Computed values

We ran r²SCAN+rVV10 on a free-standing (001) film of 6 cation layers cut from antipolar orthorhombic (Pbca) ZrO2 (indexed on a 10.1 × 5.3 × 5.1 Å cell, in-plane lattice relaxed, with areas as cut, bare) (remark: not checked against measurements; the k-mesh can miss a band edge) and found that its IP (average of both sides) is 6.97 eV, its electron affinity averaged over both surfaces is 3.11 eV and its calculated E$_{gap}$ (counting any surface states) is 3.86 eV.